crystal; system; theory; remark; result
B replacing Si at the interface between C49-TiSi2(131) and Si(111); 1.3×10¹⁴ per cm²; DFT-HSE06; "another sort of site lies lower; an idealized interface; the same calculation in r2SCAN failed its lab check"; "energy change on moving the impurity from the main interface site to a substitutional site in the silicon interior 0.74 eV; energy for Si-site substitution in the third atomic layer of Si with respect to the main interfacial site 0.41 eV; interstitial site energy at the interface, referenced to the main interface site -0.23 eV; substitutional impurity energy on the Si site in the second atomic layer of C49-TiSi2, relative to the main interface site 0.00 eV; relative energy of a dopant substituting for Si in bulk C49-TiSi2 (main interface site = 0) 0.02 eV"
B substituting for Si at the type-B NiSi2(111)/Si(111) interface; 1.95×10¹⁴ per cm²; DFT-HSE06; "a lone dopant may differ; an idealized interface; the same calculation in r2SCAN failed its lab check"; "energy change on moving the impurity from the main interface site to a substitutional site in the silicon interior 0.32 eV; energy for Si-site substitution in the third atomic layer of Si with respect to the main interfacial site 0.21 eV; energy at the substitutional site in the second Si atomic layer relative to the main interface site 0.05 eV; energy with respect to the main interfacial site when replacing Si in the first atomic layer of silicon 0.00 eV; relative energy (Si site in bulk-like NiSi2 vs. main interface site) 0.51 eV"
interfacial Bi occupying Ge or Si lattice sites in the SiO2/Si0.75Ge0.25(001) heterostructure; 1.66×10¹⁴ per cm²; DFT-HSE06; "energies inside the insulator are largely the cost of charging the slab; an idealized interface; this method failed its lab check"; "relative energy (Ge site in bulk-like Si0.75Ge0.25 vs. main interface site) 0.01 eV; energy difference (Ge site in the 3rd atomic plane of Si0.75Ge0.25 minus main interface site) 0.00 eV"
Se segregated at the SiO2/Si(110) interface on the Si site, abrupt interface model; 1.59×10¹⁴ per cm²; DFT-r2SCAN; "another sort of site lies lower; energies inside the oxide are probably several eV too high; an idealized interface; this method failed its lab check"; "relative energy (Si site in bulk-like SiO2 vs. main interface site) 7.92 eV; relative energy (O site in bulk-like SiO2 vs. main interface site) -0.97 eV"
Ga substituting for Si at the type-B CoSi2(111)/Si(111) interface; 1.95×10¹⁴ per cm²; DFT-HSE06; "the contact is strongly strained; an idealized interface; the same calculation in r2SCAN failed its lab check"; "energy change on moving the impurity from the main interface site to a substitutional site in the silicon interior 0.99 eV; energy for Si-site substitution in the third atomic layer of Si with respect to the main interfacial site 0.84 eV; energy on the Si site in the first atomic layer of CoSi2 relative to the main interface site 0.00 eV; relative energy (Si site in bulk-like CoSi2 vs. main interface site) 0.65 eV"
GaP/Si(001) heterojunction with Te replacing an interfacial Si atom; 1.69×10¹⁴ per cm²; DFT-r2SCAN; -; "energy change on moving the impurity from the main interface site to a substitutional site in the silicon interior 0.23 eV; relative energy (Si site in the 7th atomic layer of Si vs. main interface site) 0.22 eV; energy for Si-site substitution in the third atomic layer of Si with respect to the main interfacial site 0.31 eV; energy at the substitutional site in the second Si atomic layer relative to the main interface site 0.00 eV; energy with respect to the main interfacial site when replacing Si in the first atomic layer of silicon 0.09 eV"
H interstitial at the TiN(111)/GaN(10-10) interface; 3.03×10¹⁴ per cm²; DFT-HSE06; "the contact is strongly strained; a lone dopant may differ; an idealized interface; the same calculation in r2SCAN failed its lab check on Si and Ge"; "energy of the interstitial configuration in the interior of the GaN layer, measured from the primary interface site 4.30 eV; interstitial site energy at the interface, referenced to the main interface site 0.00 eV; energy of the interstitial configuration in the interior of the TiN layer, measured from the primary interface site 3.39 eV"
interfacial Cu_i in Si0.5Ge0.5/Si(001); 1.69×10¹⁴ per cm²; DFT-HSE06; "another sort of site lies lower; the alloy is an ordered stand-in"; "ΔE (main interface site → interstitial site in Si interior) 0.01 eV; interstitial site energy at the interface, referenced to the main interface site 0.00 eV; energy of the interstitial configuration in the interior of the Si0.5Ge0.5 layer, measured from the primary interface site 0.21 eV"
C54-TiSi2(010)/Si(001) interface with S substituted for Si; 1.35×10¹⁴ per cm²; DFT-r2SCAN; "the contact is strongly strained; an idealized interface; this method failed its lab check"; "E_rel (X_Si, layer 3 of C54 TiSi2) vs. main interface site 0.58 eV; substitutional impurity energy on the Si site in bulk C54-TiSi2, relative to the main interface site 0.79 eV"
interfacial aluminum impurity on silicon lattice sites, NiSi(212) on Si(001); 1.69×10¹⁴ per cm²; DFT-r2SCAN; "a nearly equal site gives another shift; the contact is strongly strained; an idealized interface; this method failed its lab check"; relative energy (Si site in bulk-like NiSi vs. main interface site) 0.26 eV
interfacial nitrogen impurity on silicon lattice sites, Ti5Si3(0001) on Si(111); 1.95×10¹⁴ per cm²; DFT-r2SCAN; "another sort of site lies lower; the contact is strongly strained; a lone dopant may differ; an idealized interface; this method failed its lab check"; "interstitial site energy at the interface, referenced to the main interface site -0.88 eV; energy of the interstitial configuration in the interior of the Ti5Si3 layer, measured from the primary interface site -1.21 eV; relative energy (Si site in bulk-like Ti5Si3 vs. main interface site) 3.82 eV"
bismuth substituted for germanium or silicon at the interface of Ge grown on Si(111); 1.95×10¹⁴ per cm²; DFT-r2SCAN; -; "energy change on moving the impurity from the main interface site to a substitutional site in the silicon interior -0.01 eV; E(Si site, 6th atomic layer of Si) − E(main interface site) 0.00 eV; energy for Si-site substitution in the third atomic layer of Si with respect to the main interfacial site 0.02 eV; energy at the substitutional site in the second Si atomic layer relative to the main interface site 0.06 eV; energy with respect to the main interfacial site when replacing Si in the first atomic layer of silicon 0.00 eV; energy at the substitutional site in the second Ge atomic layer relative to the main interface site 0.12 eV"